Computed values

Calculations on Rb2LiSrBr5 in Cmc21 with r2SCAN+rVV10 yield a ΔH_f of -2.08 eV atom⁻¹.